When ScInCrWO8 (No. 156) is calculated with N12 (remark: doubtful: it includes the strain energy of another functional's geometry), the energy of mixing from ScInW2O8 and ScInCr2O8 in the P-3m1 structure is 5.164 meV/atom.